Computed values

rev-vdW-DF2 gives N2H4 adsorbed on the clean Ir(111) surface (coverage 0.98 per nm², intact) a shortest bond from adsorbate N to surface Ir of 2.15 Å.